| crystal | space group | method | ΔHf [eV per atom] |
|---|---|---|---|
| HfZrAl₆ | I4mm | DFT (PBEsol) | -0.46 |
| PbHgSeTe | P6₃mc | PBE+D3(BJ) | -0.08 |